DFT (PBEsol) run on K5AuP2 in P6_3/mmc finished: computed largest gap near E_F = 0.524 eV, computed E_gap (HOMO-LUMO) = 0.524 eV
AM05 run on Rb2PdH4 in P4_2/mnm, (100)-oriented surface, 14.5-Å-thick slab finished: electron affinity (EA) = 1.07 eV